Computed values

formula; space group; functional; remark; result
monoclinic FInMoO4; C2/m, no. 12; r2SCAN+D3(BJ); -; "⟨ε∞⟩ 2.914; orientationally averaged refractive index in the long-wavelength limit 1.707"
SiGe4C; Cm; PBEsol; -; cell volume per atom 18 Å^3/atom
rhombohedral AgGePSe; R3m, no. 160; PBEsol; without LO-TO splitting; highest optical phonon frequency at Γ 351 cm⁻¹
K2GaScO4; P2/m; PBEsol; -; cell volume per atom 13 Å^3/atom